Simulation summary

Formula & Symmetry & Case & Functional & Remark & Result \\
\hline
Ru$_{3}$CuAl$_{6}$ & Amm2 & (010) facet, 6.5 Å film & r2SCAN & - & surface energy 1.7 J/m² \\
Hf$_{2}$SnS$_{6}$ & P$\bar{3}$1m & two-dimensional (2D) nanosheet, 3 layers & r2SCAN+D3(BJ) & - & ionization potential 6.9 eV \\
ordered AlAs$_{0.6}$Sb$_{0.4}$ & R3m & (11$\bar{2}$0) facet, 4.1 Å film & r2SCAN+SOC & doubtful: it includes the strain energy of another functional's geometry & surface energy 0.6 J/m² \\
Mg4ZrNb3N8 & R-3m & neutral N vacancy (next to 3 Mg and 3 Nb), 32-atom cell, from the pure elements & optB86b-vdW & doubtful: it includes the strain energy of another functional's geometry & defect formation energy 2.9 eV \\
MgZn$_{5}$Se$_{4}$Te$_{2}$ & P31m & (10$\bar{1}$0) facet, 6.2 Å film & HSE06 & - & electron affinity 3.2 eV \\
ZrSnPt$_{3}$Se$_{10}$ & P3m1 & $\mathrm{V_{Se}}^{0}$ (site 5 of 10), 45-atom cell, from the pure elements & r2SCAN+D3(BJ) & - & defect formation energy 1.6 eV \\
ordered ZrIn$_{0.5}$Al$_{0.5}$ & I$\bar{4}$m2 & $\mathrm{Ti_{Zr}}$ (site 1 of 2), 1 in 18 & PET-OMat-S (machine-learned potential) & - & substitution energy 0.3 eV \\
strontium hafnate & R$\bar{3}$c & $\mathrm{Sb_{Hf}}$, 1 in 6 & r2SCAN & - & substitution energy 8.2 eV \\